DFT results

When orthorhombic Fe5Rh (Cmmm, #65) is calculated with r2SCAN (remark: metallic, and in good metals electrons carry most of the heat), the B/G is 2.46, the vl is 5.86 km/s, the shear wave velocity is 3.01 km/s, the Debye sound velocity vD is 3.37 km/s, the θD is 435 K and the minimum lattice thermal conductivity is 1.2 W m-1 K-1. We ran r²SCAN+rVV10 shifted to the HSE06 gap on monoclinic Fr4CmO4 (C2/m, #12) and found that its theoretical optical absorption onset relative to Eg is 0.11 eV, its energy at which direct absorption first reaches 10 per micrometre is 2.90 eV, its direct absorption coefficient at 589 nm is 0.27 per μm and its maximum theoretical PV efficiency for a 0.5-micrometer-thick absorber (direct absorption only) is 14.5 %. We ran r2SCAN on monoclinic Ti5Nb2Mo2 (C2/m, #12) and found that its width of the hyperbolic region is 0.00 eV and its interband ε2 averaged over 800–2500 nm is 57. When KZrSe2F (P21/m) is calculated with r²SCAN+rVV10, the number of 2p electrons per fluorine atom in filled states is 5.6 and the centre of gravity of the occupied F 2p states with respect to the top of the valence band is -5.19 eV. When monoclinic PdAgAu (C2, #5) is calculated with r2SCAN (remark: metallic, and in good metals electrons carry most of the heat), the B/G is 3.58, the vl is 3.81 km/s, the shear wave velocity is 1.72 km/s, the Debye sound velocity vD is 1.94 km/s, the θD is 227 K and the minimum lattice thermal conductivity is 0.62 W m-1 K-1. We ran r²SCAN+rVV10 on tetragonal Ba5Sb3O (I4/mcm, #140) and found that its B/G is 1.43, its vl is 3.33 km/s, its shear wave velocity is 2.00 km/s, its Debye sound velocity vD is 2.21 km/s, its θD is 198 K and its minimum lattice thermal conductivity is 0.37 W m-1 K-1. When cubic Ba2TaWO6 (Fm-3m, #225) is calculated with r²SCAN+U shifted to the HSE06 gap, the direct absorption coefficient at 589 nm is 0.12 per μm and the maximum theoretical PV efficiency for a 0.5-micrometer-thick absorber (direct absorption only) is 5.3 %. We ran r2SCAN on tetragonal Y5Ir2Sn (I4/mcm, #140) and found that its total spin mag. moment incl. SO coupling is 0.47 μB per formula unit. We ran r2SCAN on monoclinic Ca2Au2Sn3 (C2/m, #12) and found that its density of states at the Fermi level with spin-orbit coupling is 0.47 per eV per atom. When MgSnF4 (P-1) is calculated with r2SCAN, the energy above the ground-state hull is 27 meV/atom, the cohesive energy is 4.51 eV atom⁻¹, the D_calc is 4.54 g/cc and the spin-orbit-corrected formation energy per atom is -3.088 eV atom⁻¹. When SrAl2 (Imma) is calculated with r2SCAN, the g(EF) is 0.17 per eV per atom. We ran r2SCAN on tetragonal TaNb6Ru (I4/mmm, #139) and found that its number of 5d electrons per tantalum atom in filled states is 4.0, its mean energy of the filled tantalum 5d states measured from the Fermi level is -1.82 eV, its number of 4d electrons per niobium atom in filled states is 4.2, its mean energy of the filled niobium 4d states measured from the Fermi level is -1.88 eV, its number of 4d electrons per ruthenium atom in filled states is 7.2 and its mean energy of the filled ruthenium 4d states measured from the Fermi level is -2.68 eV. When KCdRhF6 (Imma) is calculated with r2SCAN, the mean net atomic charge of K from Bader analysis is 0.94 e, the mean net atomic charge of Cd from Bader analysis is 1.51 e, the mean net atomic charge of Rh from Bader analysis is 1.68 e and the mean net atomic charge of F from Bader analysis is -0.69 e. When orthorhombic Hf3GeAs2 (Immm, #71) is calculated with r2SCAN, the unsigned quadrupole coupling constant (QCC) of As is 7.67 MHz and the frequency of the uppermost As NQR line is 3.84 MHz. We ran r2SCAN on FeCo6 (C2/m) and found that its principal component of the electric field gradient at the iron site is 0.40 ×10²¹ V/m² and its asymmetry parameter of the electric field gradient at Fe is 0.67. We ran r²SCAN+rVV10 on cubic K3SbS4 (I-43m, #217) and found that its bandgap pressure coefficient αP is 28.4 meV/GPa, its theoretical band gap volume deformation potential is -0.56 eV, its theoretical hydrostatic deformation potential of the lowest direct gap (dE/d ln V) is 0.67 eV and its bulk modulus (K) is 19.9 GPa. We ran r²SCAN+rVV10 on rhombohedral TaNb2VTe8 (R3m, #160) and found that its shear modulus G is 22.8 GPa, its tensile modulus is 56.0 GPa, its ν is 0.23, its D_calc is 7.33 g/cc, its bulk modulus (K) is 29.3 GPa and its universal anisotropy factor AU is 1.7. We ran r2SCAN on tetragonal Y3Ru2Au (P4/mmm, #123) and found that its elastic modulus c11 is 189 GPa, its elastic modulus c12 is 51.0 GPa, its elastic modulus c13 is 87.6 GPa, its elastic modulus c33 is 140 GPa, its elastic modulus c44 is 39.4 GPa and its elastic modulus c66 is 37.6 GPa. We ran r2SCAN on Y2NiIr2 (C2/c) and found that its width of the hyperbolic region is 0.00 eV and its interband ε2 averaged over 800–2500 nm is 42. When monoclinic BiSbAs (C2/m, #12) is calculated with r²SCAN+rVV10, the reflectance at 450 nm is 69 %, the reflectance at 550 nm is 62 %, the reflectance at 633 nm is 62 % and the reflectance at 650 nm is 62 %. When orthorhombic LaTeI (Pmmn, #59) is calculated with r²SCAN+rVV10, the principal component of the electric field gradient at the lanthanum site is -2.40 ×10²¹ V/m², the asymmetry parameter of the electric field gradient at La is 0.45, the unsigned quadrupole coupling constant (QCC) of La is 12.0 MHz, the frequency of the uppermost La NQR line is 2.51 MHz, the principal component of the electric field gradient at the tellurium site is 2.31 ×10²¹ V/m² and the asymmetry parameter of the electric field gradient at Te is 0.48. When monoclinic AgZn2WO6 (P21/c, #14) is calculated with HSE06, the theoretical Eg^dir is 1.67 eV and the theoretical band gap with SOC is 1.51 eV. When orthorhombic HfNb5 (Cmmm, #65) is calculated with r2SCAN, the atomic volume is 18.6 Å³ per atom. When triclinic C10H10FNO3S (P-1, #2) is calculated with r²SCAN+rVV10, the formation energy from the elements is -0.32 eV atom⁻¹.